DFT results

B2GP-PLYP-D3(BJ)//ωB97X-D3(BJ) gives the process e⁻ + RhBr(CO) → RhBr⁻ + CO (DEA, gas phase) (remark: not checked against measurements) a minimum energy thermochemically required for the reaction at 0 K of 0.27 eV.
RPBE gives PtAl$_{2}$ in Fm-3m, No. 225 (fluorite lattice, pulled along [110], free to deform laterally and in shear) (remark: the same calculation in r2SCAN missed its lab check; in r2SCAN an instability sets in before the peak) an ideal tensile strength (first maximum of the true stress) of 21.0 GPa.
DFT-r2SCAN predicts that interstitial H next to interstitial O in alpha-Al2O3 in R-3c (charge +1, atom: O with 1 O at 1.46 Å and 2 Al at 1.86 to 1.99 Å, part of the defect) has a ground-state q$_{Bader}$(O) of -0.88 e and a Bader charge difference Δq of O (defective minus pristine crystal) of 0.79 e.
r²SCAN on r²SCAN+rVV10 geometries gives the reaction Si-O + H2O → Si-OH + H-O of one molecule with one Si-O bond in amorphous CaMgSi$_{2}$O$_{6}$ network (average of 3 typical bonds) (remark: barely checked against measurements; a learned potential made the glass; probably about 0.2 eV too low, to judge by coupled cluster on molecules; the search is unsure in glasses with a metal; at some sites the attacked bond doesn't fully break; at some sites a higher saddle may lie on the way; at some sites it includes a lasting rearrangement of the glass) a transition-state energy relative to the gas-phase molecule and pristine glass of 1.34 eV.
LAK predicts that AuTe2Cl in Cmcm (r2SCAN structure, axes a < c < b) (remark: without dispersion, so weakly bound layers or chains may lie too far apart; its Fermi surface is small, so slight doping could change this greatly) has a (ρ₀λ)_a, constant mean free path of 163 ×10⁻¹⁶ Ω m², a ρ₀λ product along b (constant mean free path approximation) of 4750 ×10⁻¹⁶ Ω m², a product of bulk resistivity and electron mean free path for current along c, with constant mean free path of 221 ×10⁻¹⁶ Ω m² and a ρ×λ figure of merit (constant mean free path, from the isotropic average of the conductivity tensor) of 276 ×10⁻¹⁶ Ω m².
PBEsol ΔSCF on r²SCAN+rVV10 geometries gives a surface Al atom (bonded to 6 Ni and 4 Al, and to C of the adsorbate; level with the adsorbate-free surface's top heavy atom; one of 2 alike) beside intact adsorbed CF on clean NiAl(110) (at a coverage of 1.08/nm²) (remark: its lab check passed, but had no case like this; at best metastable, as a reacted form is lower) an Al 2p3/2 core-level shift with respect to the substrate line of 0.13 eV.
r²SCAN+rVV10 predicts that a Cl atom (bonded to Ta; Cl-Ta 2.26 Å) of intact adsorbed TaCl5 on OH-terminated amorphous SiO$_{2}$ (4.1 OH nm⁻²) (at a coverage of 0.69/nm²) (remark: one small patch, and a learned potential made the glass; the surface is metastable, as it has a lower form) has a vertical offset Δz from the highest non-H atom of the pre-adsorption surface of 4.4 Å.
RPBE gives Co at the coincidence interface of Cu(111) with C-terminated 3C-SiC(-1-1-1) (one solute atom per 0.72 nm², matched at 13:9 surface cells, rotated by 13.9°, SiC strained by -1.4% and -1.4%) (remark: not checked against measurements; an idealized interface, with no sites tried inside the SiC) a segregation energy at the preferred site with respect to the substitutional position in bulk Cu (negative = exothermic) of -0.16 eV.
DFT-PBEsol gives MoNi$_{3}$ in Pmmn, No. 59 (crystal structure from r2SCAN, cell edges a, c, b in order of increasing length) a ballistic-limit conductance per cross-sectional area, current crossing the (001) plane of 0.392 ×10¹⁵ S/m², a ballistic-limit conductance per cross-sectional area, current crossing the (100) plane of 0.477 ×10¹⁵ S/m², a ballistic-limit conductance per cross-sectional area, current crossing the (010) plane of 1.19 ×10¹⁵ S/m², a ballistic-limit conductance per cross-sectional area, current crossing the (110) plane of 0.828 ×10¹⁵ S/m², a ballistic-limit conductance per cross-sectional area, current crossing the (101) plane of 0.464 ×10¹⁵ S/m² and a ballistic-limit conductance per cross-sectional area, current crossing the (011) plane of 0.826 ×10¹⁵ S/m².
r²SCAN+rVV10//rev-vdW-DF2 gives the reaction CH2NH2* → CH2* + NH2* on Co(0001) (remark: the same calculation in rev-vdW-DF2 missed its lab check) an E$_{a}$ from the adsorbed reactant of 0.94 eV.
r²SCAN with semicore states gives an O atom (bonded to 2 Ga and 2 Zn at 1.87 to 2.25 Å) in amorphous In-Ga-Zn-O (In:Ga:Zn = 1:1:4) (sample 4, generated by quenching, no defect introduced) (remark: such values missed their lab check; a learned potential made the glass; the sign means little, as η is near 1) a ¹⁷O quadrupolar coupling constant C_Q of 2.49 MHz.
DFT-r2SCAN predicts that an In atom (bonded to 6 O at 2.08 to 2.37 Å) in amorphous InGaZnO4 of low density (5.53 g/cm³) (defect-free, quenched sample 7) (remark: such values missed their lab check, which had only other elements; a learned potential made the glass) has a ¹¹⁵In nuclear quadrupole coupling constant (C_Q) of -281 MHz and an EFG asymmetry parameter η of 0.17.
r²SCAN+rVV10 predicts that a shorted capacitor of monoclinic (P21/c) Hf0.5Zr0.5O2 (001) between Si-ended CoSi2(001) electrodes (8 cation planes thick, ordered alloy, clamped to the polar phase's lattice, twofold axis a along the polar phase's long axis, fluorite-type CoSi2 strained to fit the film, abrupt single-domain model) (remark: not checked against measurements; the electrode is strained by up to 5.1%) has a strength of the electric field in the film perpendicular to its plane of 0.0 MV/cm.
rev-vdW-DF2//r²SCAN+rVV10 gives Si(OEt)4 adsorbed on amorphous HfO2 with 6.7 OH per nm² (molecularly adsorbed at 0.84 per nm²) (remark: not checked against measurements; one small patch, and a learned potential made the glass; a bond of the surface opens) an electronic adsorption energy ΔE$_{ads}$, exothermic negative of -1.45 eV.
DFT-HSE06 gives polar orthorhombic HfO$_{2}$ (space group 29) with cation-site Ba at 6.25% and compensating O vacancies on 3.12% of the O sublattice (0 GPa, Hf$_{30}$Ba$_{2}$O$_{62}$ quasirandom supercell, single configuration) (remark: not checked against measurements) a calculated band gap E$_{g}$ (counting any defect levels) of 5.46 eV.
harmonic transition-state theory on r²SCAN+rVV10//rev-vdW-DF2 gives the reaction CN* → C* + N* on Si-terminated CoSi2(111) precovered with 16.1 Si per nm² (cell cross-section 1.12 nm^2) (remark: the same calculation in rev-vdW-DF2 missed its lab check on clean surfaces' barriers; the surface itself rearranges; the saddle has no imaginary mode on a rigid slab; the products may have a lower form, or attract) a log10 of the reverse rate coefficient in s⁻¹ per surface site at 300 °C, for unit coverages of the reacting species of 8.0.
harmonic transition-state theory on r²SCAN+rVV10//rev-vdW-DF2 gives *MoO$_{2}$(CH$_{3}$)Br + *H → *MoO$_{2}$Br + *CH$_{4}$ on Mo(321) (remark: the same calculation in rev-vdW-DF2 missed its lab check on barriers; only an estimate, as no saddle converged) a log10 of the forward reaction rate per site in s⁻¹ at unit coverages and 200 °C of -1.5, a log10 of the forward reaction rate per site in s⁻¹ at unit coverages and 300 °C of 1.0, a log10 of the forward reaction rate per site in s⁻¹ at unit coverages and 400 °C of 2.8 and a log10 of the reverse rate coefficient in s⁻¹ per surface site at 300 °C, for unit coverages of the reacting species of 3.1.
CCSD(T)//ωB97X-D3(BJ) predicts that the reaction VOBr(g) → VBr(g) + O(g) (remark: not checked against measurements; some of this molecule's thresholds have a large triples correction) has a bond dissociation energy at 0 K of 6.78 eV.
DFT-r2SCAN gives an added La atom in a-SiOCN (11% H) (q = +2, midgap Fermi level, mean over the most stable site in each supercell) (remark: not checked against measurements; the glass is a bond-switching model; charge or spin leaves the guest in some cells) an E$_{sol}$ (ref. bulk La) of -0.04 eV and an insertion energy relative to an isolated La atom of -3.97 eV.
transition-state theory on HSE06-D3(BJ)//r²SCAN+rVV10 predicts that tetrakis(dimethylamido)molybdenum adsorbed on wurtzite CoO(0001) with 5.7 bridging OH per nm² (a model of cobalt's native oxide) (1.40 nm² cell, gas at 10 Pa) (remark: not checked against measurements; an electron probably moves on adsorption; includes a rearrangement of the surface) has a lg θ$_{eq}$ for molecular adsorption at 250 °C, with no reactions considered of -5.9.
PBE0-D3(BJ)//ωB97X-D3(BJ) gives the gas-phase oxidative addition MoCp2 + SiH4 → MoH(SiH3)Cp2 (remark: the same calculation in ωB97M-V missed its lab check on transition metals' reaction enthalpies) a molar reaction enthalpy Δ$_{r}$H at T = 298 K of -146.0 kJ/mol.
ωB97M(2)//PBE0-D3(BJ) predicts that the gas-phase reaction [AlH2(NEt2)]2 → 2 AlH2(NEt2) (remark: not checked against measurements) has a ΔH$_{diss}$ at 298 K of 233.0 kJ/mol.
DFT-HSE06 predicts that Ga in Cmcm, No. 63 (remark: not checked against measurements; the lattice has imaginary phonons at 295 K in one or more functionals) has a ballistic-limit conductance per cross-sectional area, current crossing the (001) plane of 1.23 ×10¹⁵ S/m², a ballistic-limit conductance per cross-sectional area, current crossing the (100) plane of 0.918 ×10¹⁵ S/m², a ballistic-limit conductance per cross-sectional area, current crossing the (010) plane of 0.982 ×10¹⁵ S/m², a ballistic-limit conductance per cross-sectional area, current crossing the (110) plane of 0.934 ×10¹⁵ S/m², a ballistic-limit conductance per cross-sectional area, current crossing the (101) plane of 1.11 ×10¹⁵ S/m² and a ballistic-limit conductance per cross-sectional area, current crossing the (011) plane of 1.17 ×10¹⁵ S/m².
DFT-r2SCAN gives an O atom (bonded to 4 Zn; 2.74 Å from the defect) at interstitial H (charge +1; as a hydroxyl; nearest metals Zn at 2.4 Å, Zn at 2.4 Å, Zn at 2.6 Å, Zn at 2.8 Å and Zn at 2.8 Å) in amorphous Ga-Zn-O with Ga:Zn = 1:5 (remark: such values missed their lab check; a learned potential made the glass; includes a lasting rearrangement of the glass) a ¹⁷O quadrupolar coupling constant C_Q of 2.42 MHz and an EFG asymmetry parameter η of 0.85.
transition-state theory on rev-vdW-DF2//r²SCAN+rVV10 gives the reaction Cl* + H* → HCl(g) (recombinative desorption) at the two atoms of one dimer (Ge-Cl and Sn-H) on otherwise H-passivated Ge(001)-2×1 surface (periodic surface cell, 2.56 nm²) (remark: r2SCAN+rVV10 missed its lab check on barriers; the products lie above the transition state) a log10 k (k in s⁻¹) at 300 °C of 2.3, a log10 k (k in s⁻¹) at 400 °C of 3.9 and a log10 k (k in s⁻¹) at 500 °C of 5.1.
r²SCAN+rVV10 predicts that wurtzite Ga$_{0.75}$Sc$_{0.25}$N with charge-compensating vacancies on 4.17% of cation sites and 4.17% of N sites (0 GPa, Ga$_{34}$Sc$_{12}$N$_{46}$ quasirandom supercell, single configuration) has a unit-cell dimension a of 3.241 Å and a c-axis lattice parameter of 5.216 Å.
DFT-r2SCAN predicts that Y on Hf's site in HfZrO4 in Pc (polar orthorhombic phase, Hf and Zr in alternate (001) planes, charge -1, atom: Zr with 7 O at 2.04 to 2.31 Å, 3.7 Å from the defect) has a ground-state q$_{Bader}$(Zr) of 2.66 e and a Bader charge difference Δq of Zr (defective minus pristine crystal) of -0.01 e.
transition-state theory on rev-vdW-DF2//r²SCAN+rVV10 gives the reaction Ru(EtCp)2 → Ru(EtCp)* + EtCp* (Ru(EtCp)2 = bis(ethylcyclopentadienyl)ruthenium) at a full inhibitor layer of hexanethiol (bound by HexSH → C6H13S* + ½ H2; 6.1 per nm²), less one molecule per cell, on clean copper (111) surface (1.48 nm² supercell, gas pressure 10 Pa) (remark: not checked against measurements; from a constrained structure, not a true saddle; the final products' energy is unknown; the inhibitors move aside, over an unknown barrier; with estimated vibrations) a log10(r$_{net}$ / s⁻¹) per site at 150 °C, competing reactions neglected of -70.5, a log10(r$_{net}$ / s⁻¹) per site at 250 °C, competing reactions neglected of -57.1 and a log10(r$_{net}$ / s⁻¹) per site at 350 °C, competing reactions neglected of -48.0.
r²SCAN+rVV10//rev-vdW-DF2 predicts that the reaction SiHI* → SiH* + I* on Si-terminated Mo3Si(110) (remark: the same calculation in rev-vdW-DF2 missed its lab check) has an E$_{a}$ from the adsorbed reactant of 0.09 eV.
scalar-relativistic LDA predicts that the isolated neutral Zn–Pb diatomic system (lowest electronic state found, unrestricted calculation) (remark: unlike r2SCAN's) has a net number of unpaired electrons at 0.35 Å of 4.
r²SCAN-D4/SMD//B3LYP-D4 predicts that the oxidative attack of aqueous H$_{2}$O$_{2}$, together with NH$_{3}$, on the Ge–Si bond of the SiGe model cluster Ge(SiH$_{3}$)(OH)$_{2}$-SiH$_{3}$ (stepwise oxidation mechanism, with 3 additional explicit waters, etchant as a preformed complex at 1 M) (remark: this method missed its lab check) has a ΔG$_{RC}$ relative to isolated reactants (T = 25 °C) of 13.3 kJ/mol, a Gibbs free energy of the first transition state (Si-O bond formation and H transfer) relative to the separated reactants at 25 °C of 32.5 kJ/mol, a relative Gibbs free energy of Int1 (bond unbroken, 25 °C, separated reactants = 0) of 19.2 kJ/mol, a ΔG‡(TS2) with respect to the separated reactants for Ge–Si bond scission at 25 °C of 34.5 kJ/mol, a Gibbs free energy of the second intermediate (bond cleaved, nothing in its place) relative to the separated reactants at 25 °C of 16.7 kJ/mol and a Gibbs energy of the third transition state relative to the separated reactants (Ge-O forms, Si-O forms and O-O breaks, 25 °C) of 38.7 kJ/mol.
PBE0-D3(BJ) on r²SCAN+rVV10 geometries predicts that the reaction Al-O + HF → Al-F + H-O of one molecule with one Al-O bond in amorphous HfAl$_{2}$O$_{5}$ network (one typical bond, r = 1.82 Å, θ(Al–O–Al) = 98°/132° to it, nearest neighbors of attacked Al: 5 O, of leaving O: 3 Al) (remark: the same calculation in r2SCAN+rVV10 missed its lab check on reaction energies; a learned potential made the glass; other bonds change too; the search is unsure in glasses with a metal; the molecule splits at another bond first; the attacked bond doesn't fully break) has a Δ$_{r}$E relative to the infinitely separated molecule and glass, negative if exoergic of -0.22 eV.